Calculated properties

formula, symmetry, system, functional, remark, result
SrNbNO2, I4cm, -, r2SCAN meta-GGA, -, lowest zone-center optical phonon frequency (negative if imaginary) 76.89 cm⁻¹
InGa5ScN7, R3m, -, DFT (PBEsol), -, lowest zone-center optical phonon frequency (negative if imaginary) 44.89 cm⁻¹
Be2Hg4TeSe5, Cm, "-4.5% biaxial strain in the (001) plane, other dimensions held", DFT (PBEsol), -, computed band-gap energy 0.29 eV
YZnSbO, P4/nmm, -, HSE06 hybrid DFT, doubtful: it includes the strain energy of another functional's geometry, E_f -1.84 eV/atom
PtCu, Pmmn, -, PET-OMAD-S (machine-learned potential), without LO-TO splitting, highest phonon wavenumber at q = 0 (without LO–TO splitting) 212 cm⁻¹
ordered Hg0.75Mg0.25S, P-43m, -, DFT (PBEsol), -, lowest zone-center optical phonon frequency (negative if imaginary) 22.41 cm⁻¹
CsAuMgTe2, Cmme, -, HSE06 hybrid DFT, without LO-TO splitting, highest phonon wavenumber at q = 0 (without LO–TO splitting) 281 cm⁻¹
CsRbTl2Hg2S4, P2, biaxially strained by +1% in the (001) plane, r2SCAN+D4, -, atomic volume 34.1 A^3/atom